trigonal Pb2SnS2Te(10-10) surface in #164, 3.7 Å slab
functional: r²SCAN
remark: doubtful: the cell's symmetry or starting geometry may have kept it from a lower structure
E_vac − E_CBM: 3.6 eV

tetragonal LiCu2TaSe4 in #111
functional: r²SCAN
theoretical largest spacing between adjacent energy levels near the Fermi level: 1.722 eV
theoretical energy gap between occupied and unoccupied states: 1.722 eV

CsPrS2 in R-3m, (11-20) surface, 8.4 Å film
functional: HSE
maximum local spin moment: 1.917 μ_B

fluorite-type PtAl2 in Fm-3m, Ir substituting for Pt, 1 in 8
functional: LDA
density of states N(E) averaged over approximately E_F ± 0.4 eV: 0.404 states/eV per atom